## Sr2Ti13O22 [C2]
r2SCAN+U results
theoretical VBM–CBM gap: 0.91 eV